Simulation summary

[PBEsol] Th (Fm-3m), (110) surface, 7.0 Å film: surface formation energy = 1.40 J/m²
[PBEsol] AlCu(11-20) surface (R-3m, No. 166), 8.3 Å thin film: surface formation energy = 1.36 J/m²
[PBE] BaF6Ge(11-20) surface (R-3m, No. 166), 11.2 Å thin film: surface formation energy = 0.21 J/m²
[PBEsol] CdF4Sr(11-20) surface (R-3m, No. 166), 4.0 Å thin film: surface formation energy = 0.42 J/m²
[WC] Ga2Al2P3As (Cm), (010) surface, 5.9 Å film (remark: doubtful: it includes the strain energy of another functional's geometry): surface formation energy = 0.87 J/m²
[PBE] TiO2 (Pnma), (001) surface, 13.6 Å film: surface formation energy = 0.73 J/m² [experiment: TiO2 (rutile, P42/mnm): mean surface energy = 2.2 J/m² (surface enthalpy)]
[BLYP] CsGeBr2Cl (Cm), (010) surface, 8.0 Å film (remark: doubtful: it includes the strain energy of another functional's geometry): surface formation energy = 0.01 J/m²
[MACE-MPA-0 (machine-learned potential)] Pb3S2Se (Immm), (001) surface, 6.3 Å film: surface formation energy = 0.49 J/m²
[PBEsol] CaPtGa (Pnma), (010) surface, 8.8 Å film: surface formation energy = 1.11 J/m²
[PET-OMat-S (machine-learned potential)] beta-Ge3N4 (P63/m), (0001) surface, 4.6 Å film: surface formation energy = 2.00 J/m²
[PET-MAD-S 1.6 (machine-learned potential)] cubic InN(110) surface, 8.8 Å thin film: surface formation energy = 1.51 J/m²
[MACE-MPA-0 (machine-learned potential)] CsCl-type RuTi(110) surface, 8.7 Å thin film: surface formation energy = 2.40 J/m²
[r²SCAN] L12 Pt3V(111) surface, 13.6 Å thin film: surface formation energy = 1.92 J/m²
[SevenNet-0 (machine-learned potential)] anatase-type ZrO2 (I41/amd), (110) surface, 5.7 Å film: surface formation energy = 1.32 J/m² [experiment: ZrO2 (monoclinic, P21/c): mean surface energy = 1.9 J/m² (surface enthalpy, derived from calorimetric data)]
[r²SCAN] InN3ScY(110) surface (I4mm, No. 107), 4.7 Å thin film: surface formation energy = 1.02 J/m²
[PET-OMAD-S (machine-learned potential)] Al3AsP2(100) surface (Imm2, No. 44), 7.8 Å thin film: surface formation energy = 0.93 J/m²
[MACE-MPA-0+D3(BJ) (machine-learned potential)] ordered HgS0.8Se0.2(100) surface (I-4m2, No. 119), 8.4 Å thin film: surface formation energy = 0.32 J/m²
[LDA] CaFe2P2(100) surface (I4/mmm, No. 139), 5.7 Å thin film (remark: doubtful: it includes the strain energy of another functional's geometry): surface formation energy = 2.39 J/m²
[PET-OMAD-S (machine-learned potential)] C2GeSi2Sn(11-20) surface (P3m1, No. 156), 3.5 Å thin film: surface formation energy = 0.87 J/m²
[MACE-MPA-0 (machine-learned potential)] BaO6Sb2(11-20) surface (P-31m, No. 162), 10.8 Å thin film: surface formation energy = 0.95 J/m²
[MEAM (force field)] FePd (R-3m), (11-20) surface, 8.2 Å film: surface formation energy = 2.02 J/m²
[PBE] Mn2Fe3 (Immm), (001) surface, 12.5 Å film (remark: doubtful): surface formation energy = 2.94 J/m²
[PBEsol] ordered RuP0.5Sb0.5(100) surface (Pmn2_1, No. 31), 7.9 Å thin film (remark: doubtful: it includes the strain energy of another functional's geometry): surface formation energy = 1.39 J/m²
[PBEsol] beta-N4Si3(0001) surface, 5.9 Å thin film (remark: doubtful: it includes the strain energy of another functional's geometry): surface formation energy = 2.78 J/m² [experiment: N4Si3 (phase not stated): mean surface energy = 1.8 J/m² (clean powder)]